According to HISS, interstitial O atom in the vicinity of the a-HfO2/a-In3GaZn2O8 interface (5.8 Å into the amorphous In3GaZn2O8 from interface 2, bonded to 1 O at charge +2, bonded to 1 Ga + 2 In + 1 Zn at charge -2) (remark: one site in one model; a metastable level in HSE06; the glass itself may hold the carrier; the defect moves or rebonds away from this site; the same calculation in HSE06 missed its lab check) has a transition level above valence band of amorphous In3GaZn2O8 (0/-1) of 2.42 eV.
According to hybrid DFT (HSE06), V_O–2H complex near the interface of a-Al2O3 on a-In3GaZn2O8 (a-In3GaZn2O8 side of interface 1, d = 2.6 Å) (remark: one site in one model; a metastable level; the glass itself may hold the carrier; the passivant doesn't stay bonded at the defect; includes a wider rearrangement of the stack; this method missed its lab check) has a transition level above valence band of amorphous In3GaZn2O8 (+3/+2) of 1.63 eV.